{"compound": "a-InGaZnO₄ (6.9 OH/nm²)", "system": "reaction O-[C3H9Si]* + Ru(EtCp)2 → O-Ru(EtCp)* + [C3H9Si]EtCp (Ru(EtCp)2 = bis(ethylcyclopentadienyl)ruthenium) at a full inhibitor layer of (dimethylamino)trimethylsilane (bound by SiMe3(NMe2) + H* → SiC3H9* + C2H7N; 3.4 per nm²), less one molecule per cell,, surface cell area 1.16 nm², p = 10 Pa", "method": "transition-state theory on r2SCAN+rVV10", "remark": "not checked against measurements; from a constrained structure, not a true saddle; one patch of a glass that a learned potential made; the final products' energy is unknown; the slab has a lower form; with estimated vibrations", "log10 of the net rate per site in s⁻¹ at 150 °C, ignoring competing reactions": -64.7, "log10 of the net rate per site in s⁻¹ at 250 °C, ignoring competing reactions": -52.6, "log10 of the net rate per site in s⁻¹ at 350 °C, ignoring competing reactions": -44.4}
{"compound": "α-cristobalite SiO₂(101) slab terminated by 4.9 single Si–OH groups per nm² of surface", "system": "etch step (*O)Si(OH)3 + H2O(g) → *OH + Si(OH)4(g) (H2O breaking the last Si-O back bond; once the site has reacted with 2 H2O), cell area 1.63 nm²", "method": "rev-vdW-DF2//r2SCAN+rVV10", "remark": "r2SCAN+rVV10 missed its lab check on barriers; a higher saddle may lie on the way", "intrinsic activation barrier (referenced to the adsorbed reactants) [eV]": 1.59, "transition-state energy minus the sum of the isolated reactant energies [eV]": 0.82, "Ea,rev (from adsorbed products) [eV]": 1.17}
{"compound": "Si(100)-(2×1):H with one H bonded to each Si of every dimer", "system": "band of the rock of CH3 bonded to C (mixed with the C-C stretch of CH2 bonded to C and Si; wag of CH2 bonded to C and Si; the highest in wavenumber of 3 such; one mode per cell) at the reacting site after the step Si-H* + Si(nPr)Cl3 → Si-Si(nPr)Cl2* + HCl, 1.2 nm² surface cell", "method": "rev-vdW-DF2", "remark": "not checked against measurements; the product may have lower forms", "infrared band strength per cell for out-of-plane polarisation [km/mol]": 0.1}
{"compound": "SiMe3(NMe2) adsorbed on chlorinated monoclinic HfO2(-111), with 2.3 terminal Cl and 6.9 bridging Cl per nm²", "system": "intact molecule, surface coverage 0.76 nm^-2", "method": "r2SCAN+rVV10", "surface deformation energy [eV]": 0.00, "deformation energy of the adsorbate [eV]": 0.02, "interaction energy between the deformed adsorbate and the deformed surface [eV]": -0.53, "nonlocal dispersion component of E_ads [eV]": -0.39}
{"compound": "1 ML H(fcc)/Ru(0001)", "system": "C atom (bonded to H and 2 N; C-N 1.32 to 1.34 Å) of intact adsorbed 1,2,4-triazole, surface coverage 0.99 nm⁻²", "method": "RPBE ΔSCF on r2SCAN+rVV10 geometries", "remark": "not checked against measurements; a charge-transfer final state, so the main line may lie higher", "core-level C 1s binding-energy shift (relative to C bonded to H and 2 N in gaseous triazole, 1.32 and 1.34 Å from its heavy neighbours, after adding the adsorbate-free surface's work function) [eV]": -1.47}
{"compound": "HfSiO₄/Si(001) stack", "system": "interface 1, the upper (001) face of Si against HfSiO4", "method": "r²SCAN", "remark": "one small model of the interface; the same calculation in HSE06 missed its lab check", "valence band offset, E_VBM(Si) − E_VBM(a-HfSiO₄) [eV]": 2.21, "CB offset for electrons in silicon at the barrier of amorphous HfSiO₄, EC(a-HfSiO₄) − EC(Si) [eV]": 1.78}
{"compound": "CH₃CCHC(CH₂)O* → CH₃CCHC(CH)O* + H* on Mo(321)", "method": "harmonic transition-state theory on optB88-vdW//rev-vdW-DF2", "remark": "the same calculation in rev-vdW-DF2 missed its lab check on barriers", "lg(k_fwd/s⁻¹) at 200 °C": 5.1, "lg(k_fwd/s⁻¹) at 300 °C": 6.5, "lg(k_fwd/s⁻¹) at 400 °C": 7.5, "base-10 logarithm of the per-site reverse rate constant in s⁻¹ at 300 °C and unit coverages": 2.6}